DFT results

formula; case; functional; remark; Ir 4f7/2 binding energy (referenced to the Fermi level, calibrated to one measured line) [eV]; Ir 4f7/2 chemical shift referenced to the substrate's own Ir 4f7/2 line [eV]; initial-state contribution to the substrate-referenced iridium 4f7/2 binding-energy shift [eV]; Ir 4f7/2 final-state shift vs. the substrate line [eV]
(2×2)-O_fcc/Ir(111) at θ_O = 0.25; "surface Ir atom (bonded to 9 Ir, and to I of the adsorbate; 1.2 Å below the adsorbate-free surface's top heavy atom; one of 3 alike) beside intact adsorbed HfI4, surface coverage 0.98 nm⁻²"; r²SCAN ΔSCF on r²SCAN+rVV10 geometries; "its lab check passed, but had no case like this; partly dissociated, with a bond stretched by over 18%; at best metastable, as a reacted form is lower; a bond of the surface opens"; 60.36; -0.45; -0.49; 0.04